Computed values

[hybrid DFT (HSE06)] chalcopyrite beryllium silicon nitride in I-42d: net spin moment = 0.00 μB per atom
[DFT (r2SCAN)] As2 Cs2 Ga2 O9 in P-1: net spin moment = 0.00 μB per atom